Compound, Theory, r(C···N) of the scissile bond in the transition structure [Å], Magnitude of the TS imaginary frequency with the slab atoms held fixed [cm^-1], Total net Bader charge of the adsorbed species in the TS geometry [e], ΔZPE‡ (forward) [eV]
surface reaction CH3CNCH2(a) → CH3CN(a) + CH2(a) on NiSi(010) terminated by both Ni and Si atoms (cell with b < a < c), rev-vdW-DF2, 2.32, 223, -1.97, -0.12
reaction CN* → C* + N* on Al-terminated D023-ZrAl3(110), rev-vdW-DF2, 1.98, 237, -4.15, -0.05
*CH3NCH → *CH3N + *CH on the Al-terminated (10-11) facet of Ni2Al3, rev-vdW-DF2, 2.21, 283, -2.91, -0.10
dissociation step *CH3NCH → *CH3N + *CH on the (110) facet of CoSi2 terminated by both Co and Si, rev-vdW-DF2, 2.08, 324, -1.98, -0.09